Calculated properties

| crystal | functional | remark | log10 kf(200 °C) in s⁻¹ | log10 kf(300 °C) in s⁻¹ | log10 kf(400 °C) in s⁻¹ | log10 of the reverse rate constant in s⁻¹ at 300 °C, per site at unit coverages | reactive sticking coefficient at 300 °C (log10) |
|---|---|---|---|---|---|---|---|
| dissociation of adsorbed SiH2F2 into adsorbed SiH2F and an adsorbed F atom on Si-terminated MnP-type RhSi(011) (axes b < a < c) | harmonic transition-state theory on RPBE//rev-vdW-DF2 | further bonds break past the saddle | 8.2 | 9.0 | 9.5 | 1.5 | -7.9 |
| HCN(a) → CH(a) + N(a) on CoSi2(110)-Co/Si | harmonic transition-state theory on optB88-vdW//rev-vdW-DF2 | the same calculation in rev-vdW-DF2 missed its lab check on barriers | 3.6 | 5.3 | 6.5 | 2.6 | -0.4 |